First-principles data

We ran RPBE//rev-vdW-DF2 on the reaction Ni(iPr-amd)2* → Ni(iPr-amd)* + iPr-amd* on Al/Ni-terminated NiAl(110) precovered with 21.9 Ni per nm² (1.64 nm² cell, iPr-amd: N,N'-diisopropylacetamidinate) (remark: may include the slab's own magnetism; the barrier may be far too high, as the path may not begin at the reactant's lowest pose; the surface itself rearranges; the program warned about an electronic state) and found that its activation barrier from the adsorbed reactant is 0.45 eV. We ran optB88-vdW//rev-vdW-DF2 on the reaction Si2Cl6* → 2 SiCl3* on Si-terminated PtSi(011) (axes b < a < c) precovered with 15.8 Si per nm² (supercell area of 1.58 nm²) (remark: the same calculation in rev-vdW-DF2 missed its lab check on clean surfaces' barriers; the search may have missed a lower arrangement of the layer; DFT didn't follow the whole path) and found that its activation barrier from the adsorbed reactant is 0.67 eV and its energy of the transition state relative to the gas-phase reactant is -0.09 eV. When CH<sub>3</sub>CHNHCH<sub>3</sub>(a) → CH<sub>3</sub>CNHCH<sub>3</sub>(a) + H(a) on CoSi<sub>2</sub>(110)-Co/Si is calculated with r2SCAN+rVV10//rev-vdW-DF2 (remark: the same calculation in rev-vdW-DF2 missed its lab check), the activation barrier from the adsorbed reactant is 1.08 eV. When the reaction Hf(CH3)(Cp)* → Hf(Cp)* + CH3* on Hf/N-terminated HfN(100) is calculated with rev-vdW-DF2 (remark: this method missed its lab check), the activation barrier from the adsorbed reactant is 1.29 eV. When the elementary step RuOF<sub>4</sub>* → RuOF<sub>3</sub>* + F* on F-covered Ru(0001) with 11.8 preadsorbed F atoms per nm² (supercell area of 1.02 nm²) is calculated with optB88-vdW//rev-vdW-DF2 (remark: the same calculation in rev-vdW-DF2 missed its lab check on clean surfaces' barriers), the activation barrier from the adsorbed reactant is 1.13 eV and the energy of the transition state relative to the gas-phase reactant is 0.76 eV. We ran RPBE//rev-vdW-DF2 on the reaction Ru(CO)4* → Ru(CO)3* + CO* on Ru/Si-terminated CsCl-type RuSi(110) precovered with 3.1 N(CH3)2 per nm² (supercell area of 0.97 nm²) (remark: the surface itself rearranges) and found that its activation barrier from the adsorbed reactant is 0.87 eV and its energy of the transition state relative to the gas-phase reactant is -0.35 eV. We ran RPBE//rev-vdW-DF2 on CH<sub>3</sub>CH(CH<sub>3</sub>)OH* → CH<sub>3</sub>CH(CH<sub>3</sub>)O* + H* over Mo(110) carrying 1.1 PhMe/nm² (supercell area of 1.75 nm²) and found that its activation barrier from the adsorbed reactant is 0.41 eV. When the reaction Al(CH3)2Cl* → Al(CH3)Cl* + CH3* on Al-terminated RuAl(100) precovered with 2.5 Me-amd per nm² (1.61 nm² cell, Me-amd: N,N'-dimethylacetamidinate) is calculated with RPBE//rev-vdW-DF2 (remark: the layer rearranges into a higher form than its reference, and a lower one may exist; the reactant is unbound in this method, so this means little), the activation barrier from the adsorbed reactant is 0.77 eV. We ran rev-vdW-DF2 on the elementary step Si<sub>2</sub>H<sub>6</sub>* → SiH<sub>3</sub>SiH<sub>2</sub>* + H* on the Si termination of Mo<sub>3</sub>Si(110) at 17.7 nm⁻² F precoverage (supercell area of 1.35 nm²) (remark: this method missed its lab check on clean surfaces' barriers; the surface itself rearranges; it may split as it lands; the layer rearranges into a higher form than its reference, and a lower one may exist) and found that its activation barrier from the adsorbed reactant is 2.60 eV. We ran optB88-vdW//rev-vdW-DF2 on splitting of SiH<sub>2</sub>OC(CH<sub>3</sub>)(CHC(CH<sub>3</sub>)(O))* on Rh(100) into co-product adsorbates acetylacetonate (acac*) and SiH<sub>2</sub>* (acac: acetylacetonate) (remark: the same calculation in rev-vdW-DF2 missed its lab check; the saddle is mainly another motion than the bond's breaking; a reactant or product has no intact minimum; further bonds break past the saddle) and found that its activation barrier from the adsorbed reactant is 0.10 eV. When the reaction TaBr5* → TaBr4* + Br* on Si-terminated TaSi2(10-12) precovered with 3.9 N(CH3)2 per nm² (1.53 nm² cell) is calculated with rev-vdW-DF2 (remark: this method missed its lab check on clean surfaces' barriers; it may split as it lands; the surface itself rearranges), the activation barrier from the adsorbed reactant is 0.65 eV. We ran rev-vdW-DF2 on the reaction Hf(N(CH3)2)2(Cp)* → Hf(N(CH3)2)(Cp)* + N(CH3)2* on Si-terminated HfSi(210) (axes b < c < a) (remark: this method missed its lab check) and found that its activation barrier from the adsorbed reactant is 1.08 eV. When SiH<sub>4</sub>* dissociation into SiH<sub>3</sub>* and H* on the Si-terminated (112) surface of tetragonal MoSi<sub>2</sub> with 4.8 preadsorbed Cl atoms per nm² (supercell area of 1.24 nm²) is calculated with rev-vdW-DF2 (remark: this method missed its lab check on clean surfaces' barriers; the saddle has no imaginary mode on a rigid slab), the activation barrier from the adsorbed reactant is 0.23 eV and the energy of the transition state less that on the clean surface, both relative to the gas is -0.22 eV. We ran r2SCAN+rVV10//rev-vdW-DF2 on Al(CH<sub>3</sub>CH(CH<sub>2</sub>)CH<sub>3</sub>)2(Cp)* → Al(CH<sub>3</sub>CH(CH<sub>2</sub>)CH<sub>3</sub>)(Cp)* + CH<sub>3</sub>CH(CH<sub>2</sub>)CH<sub>3</sub>* on the Al/Co-terminated CoAl(110) surface (remark: the same calculation in rev-vdW-DF2 missed its lab check; an adsorbate's ring lies on the surface, and has nearly left its metal; the slab's lower magnetic state isn't used) and found that its activation barrier from the adsorbed reactant is 0.36 eV. When Al(C<sub>2</sub>H<sub>5</sub>)<sub>3</sub>Br(ads) → Al(C<sub>2</sub>H<sub>5</sub>)<sub>3</sub>(ads) + Br(ads) on Al-terminated D023-ZrAl<sub>3</sub>(110) is calculated with rev-vdW-DF2 (remark: this method missed its lab check), the activation barrier from the adsorbed reactant is 0.43 eV. When Cl loss from WCl<sub>6</sub>* to form WCl<sub>5</sub>* and Cl* on the Si-terminated (112) facet of tetragonal-phase WSi<sub>2</sub> already carrying 14.5 Si adatoms per nm² (supercell area of 1.24 nm²) is calculated with RPBE//rev-vdW-DF2 (remark: the layer rearranges into a lower form than its reference; an adsorbed state may be short-lived; the search may have missed a lower arrangement of the layer; the top lies below the separated reactants or products), the activation barrier from the adsorbed reactant is -0.01 eV. When bond cleavage in CH<sub>3</sub>CH<sub>2</sub>OH* to yield CH<sub>3</sub>CH<sub>2</sub>O* and H* on Ir(111) with an acetylacetonate adlayer of 3.1 ligands nm⁻² (1.61 nm² cell, acac: acetylacetonate) is calculated with r2SCAN+rVV10//rev-vdW-DF2 (remark: the same calculation in rev-vdW-DF2 missed its lab check on clean surfaces' barriers; the layer has a lower arrangement that the search missed; the layer rearranges into a lower form than its reference; the search may have missed a lower arrangement of the layer), the activation barrier from the adsorbed reactant is 0.80 eV. We ran RPBE//rev-vdW-DF2 on the surface reaction W(cyclo[CCHCHCHCHCH])_ads → W_ads + cyclo[CCHCHCHCHCH]_ads on W(110) (remark: an adsorbate's ring lies on the surface, and has nearly left its metal) and found that its activation barrier from the adsorbed reactant is 0.76 eV. We ran optB88-vdW//rev-vdW-DF2 on the Al(C<sub>2</sub>H<sub>5</sub>)<sub>2</sub>Cl* → Al(C<sub>2</sub>H<sub>5</sub>)<sub>2</sub>* + Cl* step on the (001) face of Al/Cu-terminated η2-CuAl, indexed with b < c < a (remark: the same calculation in rev-vdW-DF2 missed its lab check) and found that its activation barrier from the adsorbed reactant is 0.62 eV and its energy of the transition state relative to the gas-phase reactant is -1.24 eV. We ran r2SCAN+rVV10//rev-vdW-DF2 on the elementary step AlH(CH<sub>3</sub>)<sub>2</sub>* → Al(CH<sub>3</sub>)<sub>2</sub>* + H* on RhAl(110) (Al/Rh termination, Rh precoverage 15.8 nm⁻²) (supercell area of 1.01 nm²) (remark: the same calculation in rev-vdW-DF2 missed its lab check on clean surfaces' barriers; a bond is so stretched that an adsorbate may be little more than its pieces; a pose with a barely broken bond is lower; an adsorbed state may be short-lived; it may split as it lands; the top lies below the separated reactants or products) and found that its activation barrier from the adsorbed reactant is 0.05 eV. When the bond scission of adsorbed Al(CH<sub>2</sub>CHCH<sub>2</sub>)(C<sub>2</sub>H<sub>5</sub>) that gives Al(CH<sub>2</sub>CHCH<sub>2</sub>)* and C<sub>2</sub>H<sub>5</sub>* on the Al-terminated (10-11) surface of Ni<sub>2</sub>Al<sub>3</sub> is calculated with RPBE//rev-vdW-DF2 (remark: the saddle has no imaginary mode on a rigid slab; the barrier may be too low, as DFT didn't follow the whole path), the activation barrier from the adsorbed reactant is 0.75 eV. We ran RPBE//rev-vdW-DF2 on the elementary step SiHF* + * → SiH* + F* on Pt(111) (remark: the saddle has no imaginary mode on a rigid slab) and found that its activation barrier from the adsorbed reactant is 1.92 eV. We ran r2SCAN+rVV10//rev-vdW-DF2 on the reaction Al(C2H5)3* → Al(C2H5)2* + C2H5* on Al/Sc-terminated Al3Sc(111) precovered with 5.2 C2H5 per nm² (1.16 nm² cell) (remark: the same calculation in rev-vdW-DF2 missed its lab check on clean surfaces' barriers; the layer rearranges into a higher form than its reference, and a lower one may exist) and found that its activation barrier from the adsorbed reactant is 1.95 eV and its energy of the transition state relative to the gas-phase reactant is 1.27 eV. We ran optB88-vdW//rev-vdW-DF2 on the reaction Ta(CH3)(NH)Cl2* → Ta(NH)Cl2* + CH3* on N-terminated ε-TaN(10-11) (remark: the same calculation in rev-vdW-DF2 missed its lab check; the barrier may be far too high, as the path may not begin at the reactant's lowest pose; DFT didn't follow the whole path) and found that its activation barrier from the adsorbed reactant is 0.67 eV. When the reaction SiCl4* → SiCl3* + Cl* on Ni-terminated δ-Ni2Si(100) (axes b < a < c) precovered with 5.7 Cl per nm² (1.05 nm² cell) is calculated with rev-vdW-DF2 (remark: this method missed its lab check on clean surfaces' barriers; DFT didn't follow the whole path), the activation barrier from the adsorbed reactant is 0.71 eV. We ran RPBE//rev-vdW-DF2 on the elementary step AlI<sub>3</sub>* → AlI<sub>2</sub>* + I* on IrAl(110) (Al/Ir termination, Ir precoverage 15.6 nm⁻²) (supercell area of 1.02 nm²) (remark: a bond is so stretched that an adsorbate may be little more than its pieces; an adsorbed state may be short-lived; it may split as it lands) and found that its activation barrier from the adsorbed reactant is 0.26 eV. We ran RPBE//rev-vdW-DF2 on cleavage of H from cyclo[CH<sub>2</sub>CH<sub>2</sub>CH<sub>2</sub>CH<sub>2</sub>CH<sub>2</sub>CH<sub>2</sub>CH<sub>2</sub>CH]*, yielding cyclo[CH<sub>2</sub>CH<sub>2</sub>CH<sub>2</sub>CH<sub>2</sub>CH<sub>2</sub>CH<sub>2</sub>CHCH]* and H*, on the (101) facet of Al/Cu-terminated θ-CuAl<sub>2</sub> and found that its activation barrier from the adsorbed reactant is 1.09 eV. We ran RPBE//rev-vdW-DF2 on the splitting of surface-bound CH<sub>3</sub>CH(CH<sub>3</sub>)NCCH<sub>2</sub> into surface-bound CH<sub>3</sub>C(CH<sub>3</sub>)NCCH<sub>2</sub> and one hydrogen adatom on the nickel/silicon-terminated (010) face of NiSi (b the shortest axis, c the longest) and found that its activation barrier from the adsorbed reactant is 1.09 eV and its energy of the transition state relative to the gas-phase reactant is -0.38 eV. When the reaction Ti(N(CH3)2)2Cl2* → Ti(CH3NCH2)(N(CH3)2)Cl2* + H* on Al-terminated Al3Ti(110) precovered with 8.6 Cl per nm² (1.4 nm² cell) is calculated with rev-vdW-DF2 (remark: this method missed its lab check on clean surfaces' barriers; the surface itself rearranges; may include a further rebuilding of the surface; the layer is metastable), the activation barrier from the adsorbed reactant is 1.32 eV and the energy of the transition state relative to the gas-phase reactant is 0.68 eV. When the reaction Ti(CH3)Cp2* → Ti(CH3)(Cp)* + (Cp)* on Si-terminated TiSi(210) (axes b < c < a) is calculated with rev-vdW-DF2 (remark: this method missed its lab check; the barrier may be too low, as DFT didn't follow the whole path), the activation barrier from the adsorbed reactant is 0.21 eV. We ran optB88-vdW//rev-vdW-DF2 on the reaction Co(acac)3* → Co(CH3C(O)CHC(CH2)O)(acac)2* + H* on Co/Si-terminated CoSi(100) precovered with 20.5 Co per nm² (1.56 nm² cell, acac: acetylacetonate) (remark: the same calculation in rev-vdW-DF2 missed its lab check on clean surfaces' barriers) and found that its activation barrier from the adsorbed reactant is 0.12 eV, its energy of the transition state relative to the gas-phase reactant is -2.69 eV and its energy of the transition state less that on the clean surface, both relative to the gas is -1.19 eV. We ran RPBE//rev-vdW-DF2 on [CH<sub>3</sub>][N]1[Si]2[N]([CH<sub>3</sub>])[C]12[CH<sub>3</sub>](ads) → cyclo[C(CH<sub>3</sub>)(NCH<sub>3</sub>)N(CH<sub>3</sub>)Si](ads) on Co(0001) (remark: further bonds break past the saddle; the top lies below the separated reactants or products) and found that its activation barrier from the adsorbed reactant is 0.69 eV.